Q: What does DFT-r2SCAN give for a (1 0 3)-oriented ordered Sb₂Se₁.₅S₁.₅ surface (P2₁/m, no. 11) (remark: on (103), next to S and Sb)?
A: The energy of H2's fragments side by side in r2SCAN is 0.45 eV.

Task: estimate the DFT-r2SCAN result for the (0 1 0) surface plane of YNiSi₃ (yttrium nickel silicide) (Cmmm, no. 65) (remark: on (010), next to Si).
Answer: energy of H2's fragments side by side in r2SCAN -1.53 eV

Q: What does DFT-r2SCAN give for the (0001) surface plane of Li-Ga compound Li₃Ga₂ (R3̄m, no. 166) (remark: on (0001), next to Ga and Li)?
A: The energy of H2's fragments side by side in r2SCAN is -0.96 eV.

Task: estimate the DFT-r2SCAN result for the (101̄1) surface plane of Ce-Ga compound CeGa₂ (P6/mmm, no. 191) (remark: on (10−11), next to Ce and Ga).
Answer: energy of H2's fragments side by side in r2SCAN -0.79 eV

Task: estimate the DFT-r2SCAN result for the (11-21) surface of TaGe2 (P6222) (remark: on (11−21), next to Ge and Ta).
Answer: energy of H2's fragments side by side in r2SCAN -0.13 eV

Task: estimate the DFT-r2SCAN result for the (1 1 2) surface plane of SrMg₆Si₂ (strontium magnesium silicide) (P4/mmm, no. 123) (remark: on (112), next to Mg, Si and Sr).
Answer: energy of H2's fragments side by side in r2SCAN -0.84 eV

Q: What does DFT-r2SCAN give for the (1 0 3) surface plane of ScTi₂N₂ (scandium titanium nitride) (Immm, no. 71) (remark: on (103), next to Sc and Ti)?
A: The energy of H2's fragments side by side in r2SCAN is -1.82 eV.

Q: What does DFT-r2SCAN give for a (1 0 0)-oriented In₃CuAs₂Se₂ surface (P4̄m2, no. 115) (remark: on the CuInAsSe side of (100), next to In and Se)?
A: The energy of H2's fragments side by side in r2SCAN is 0.37 eV.

Q: What does DFT-r2SCAN give for the (001) surface of SrMg4Ag (Pmma) (remark: on (001), next to Mg and Sr)?
A: The energy of H2's fragments side by side in r2SCAN is -1.46 eV.

Q: What does DFT-r2SCAN give for the (010) surface of Cu2HgSiTe3Se (Cm) (remark: on (010), next to Cu, Hg and Te)?
A: The energy of H2's fragments side by side in r2SCAN is 0.52 eV.

Task: estimate the DFT-r2SCAN result for a (1 1 2)-oriented CuHfSiAs surface (P4/nmm, no. 129) (remark: on (112), next to Hf and Si).
Answer: energy of H2's fragments side by side in r2SCAN -0.90 eV

Q: What does DFT-r2SCAN give for a (1 0 0)-oriented Sc₆CN₂ surface (C2/m, no. 12) (remark: on (100), next to Sc)?
A: The energy of H2's fragments side by side in r2SCAN is -1.64 eV.